Computed values

We ran r2SCAN+rVV10 on hexagonal YRbI₃ (P6₃/m) and found that its ρ_calc is 4.48 g/cm3, its signed distance to the hull of all other phases (positive above) is 50 meV per atom, its cohesion energy is 3.44 eV atom⁻¹ and its total DOS at the Fermi energy is 0.44 per eV per atom.
We ran r2SCAN+rVV10 on Tl2Ba3I8 (Pnma) and found that its V/N is 43 Å³/atom.
When SrGe2OF4 (I4/mmm) is calculated with r2SCAN meta-GGA, the magnetic moment per atom is 0.0 μB/atom.
We ran r2SCAN meta-GGA on rhombohedral BiPb₃ScTh₃ (R3m) and found that its ρ_calc is 10.09 g/cm3, its signed distance to the hull of all other phases (positive above) is 54 meV per atom, its cohesion energy is 4.61 eV atom⁻¹ and its total DOS at the Fermi energy is 0.30 per eV per atom.
When monoclinic NbSCl₂ (C2) is calculated with r2SCAN+rVV10, the formation energy is -1.3 eV atom⁻¹.
When cubic InZnAu (F4̄3m) is calculated with r2SCAN meta-GGA, the magnetic moment per atom is 0.0 μB/atom.
We ran r2SCAN meta-GGA on trigonal Ba₃SeS₂ (P3̄m1) and found that its effective mass of electrons is 0.44 m_e.
When Li2MgBr4 (Pmn21) is calculated with r2SCAN meta-GGA, the magnetic moment per atom is 0.0 μB/atom.
We ran r2SCAN meta-GGA on NaZrTe2 (R-3m) and found that its V/N is 28 Å³/atom.
We ran HSE06 hybrid DFT on monoclinic InYGe₂O₇ (C2) and found that its calculated Eg^dir is 4.78 eV, its ρ_calc is 5.18 g/cm3 and its signed distance to the hull of all other phases (positive above) is 0 meV per atom.
We ran r2SCAN meta-GGA on hexagonal KYO₄C (P6̄m2) and found that its magnetic moment per atom is 0.0 μB/atom.
We ran r2SCAN+rVV10 on tetragonal LaCs₃I₄Br₂ (P4̄) and found that its magnetic moment per atom is 0.0 μB/atom.
We ran r2SCAN+rVV10 on orthorhombic BaAgO₂ (Cmcm) and found that its V/N is 18 Å³/atom.
We ran DFT (PBEsol) on AlB2-type molybdenum diboride and found that its formation energy is -0.3 eV atom⁻¹. As measured, it has a formation enthalpy of -96.2 kJ/mol (hexagonal, 298 K).
We ran r2SCAN+rVV10 on tetragonal Pa₂Sb₃Te (P4mm) (remark: the magnetic order is undecided) and found that its magnetic moment per atom is 0.3 μB/atom.
We ran r2SCAN meta-GGA on monoclinic OsY₂La₂I₄ (C2/c) and found that its formation energy is -1.2 eV atom⁻¹.